First-principles data

* GaAs (space group F-43m) doped with 8.1×10²⁰ cm⁻³ Be occupying 3.7% of the Ga sublattice, neutral dopants in a periodic supercell, undoped r2SCAN lattice parameters, without SOC: LAK on r2SCAN geometries (remark: not checked against measurements) number of free holes per dopant 1
* gas-phase dissociative ionization e⁻ + ZnEt2(SMe2) → ZnEt(SMe2) + C2H5⁺ + 2 e⁻: B2GP-PLYP-D3(BJ)//ωB97X-D3(BJ) (remark: not checked against measurements) thermochemical threshold energy at 0 K 10.91 eV
* amorphous In-Zn mixed oxide with a molar In-to-Zn ratio of 1:5, O atom (bonded to 1 In and 3 Zn; 2.73 Å from the defect) at interstitial H (charge -1; as a hydroxyl; nearest metals Zn at 2.4 Å, Zn at 2.5 Å, Zn at 2.5 Å, Zn at 2.6 Å and Zn at 2.7 Å): r²SCAN (remark: such values missed their lab check; a learned potential made the glass; metals trap two of the electrons, and in HSE06 such forms are almost never as stable as charge +1; includes a lasting rearrangement of the glass) quadrupole coupling C_Q of ¹⁷O -1.33 MHz, field-gradient asymmetry η 0.52
* the reaction CH3CCHCCH2* → CH2CCHCCH2* + H* on Al/Ni-terminated NiAl(110): harmonic transition-state theory on optB88-vdW//rev-vdW-DF2 (remark: the same calculation in rev-vdW-DF2 missed its lab check on barriers) log10 of the forward rate constant in s⁻¹ (200 °C) 5.7, log10 of the forward rate constant in s⁻¹ (300 °C) 6.9, log10 of the forward rate constant in s⁻¹ (400 °C) 7.8, log10 of the backward rate constant in s⁻¹ (300 °C, per site at unit coverages) 8.1
* F_O in amorphous In-Ga-Zn-O (In:Ga:Zn = 3:2:1), at an O site with original Ga–O bonds of 1.88 and 1.89 Å and In–O bonds of 2.25 and 2.29 Å, EF at the CBM, referenced to ½F2 and ½O2: r²SCAN (remark: a learned potential made the glass; not checked against measurements; one site in one model) formation energy (charge +1) -0.68 eV
* amorphous In-Ga oxide (In:Ga = 1:5), O atom (neighbours Ga at 1.85 Å (which has 3 O), Ga at 1.93 Å (4 O), Ga at 2.04 Å (5 O); 2.67 Å from the defect) at an O vacancy (charge +1; the missing O was bonded to 3 Ga; nearest metals Ga at 1.7 Å, Ga at 1.8 Å, Ga at 2.3 Å, Ga at 2.7 Å and Ga at 3.4 Å): HSE06 on r2SCAN geometries (remark: not checked against measurements; a learned potential made the glass; the structure isn't a minimum in HSE06; this form is never the stable one in HSE06) isotropic ¹⁷O hyperfine coupling -59.6 MHz, principal ¹⁷O hyperfine value (smallest in size) -43.4 MHz, principal ¹⁷O hyperfine value (middle in size) -44.8 MHz, principal ¹⁷O hyperfine value (largest in size) -90.7 MHz
* cubic Al1 Sb1 (space group No. 216), Ta-on-Al substitution: r2SCAN+rVV10 with HSE06 band edges (remark: spin-orbit coupling matters here, and is left out; less sure for a partly filled d or f shell; a charge may not be stable) transition level above valence band (+2/+1) 0.09 eV, transition level below conduction band (+2/+1) 1.67 eV, transition level above valence band (0/-1) 1.65 eV, transition level below conduction band (0/-1) 0.11 eV, transition level above valence band (-1/-2) 1.71 eV, transition level below conduction band (-1/-2) 0.04 eV
* Si(111) with 100% of its topmost atoms present as Si–Cl (one Cl each), band of the Si-Cl stretch of Cl bonded to Si (mixed with the motion of the slab's own bonds; one mode per cell), computational cell 1.2 nm² in area: r2SCAN+rVV10 mean length of the stretching bonds 2.060 Å, Cartesian force constant between the bond's two atoms (along the bond) 14.7 eV/Å², share of the named motion in the band 76 %